{"formula": "monoclinic NaCl2 (sodium chloride)", "sg": "C2/m", "xc": "DFT-r2SCAN", "theoretical least direct gap [eV]": 2.82}
{"formula": "tetragonal Ag2BaO4Si", "sg": "I-42m", "xc": "DFT-HSE06", "theoretical least direct gap [eV]": 3.18, "density [g/cm³]": 6.24, "energy above competing phases [meV/atom]": 82}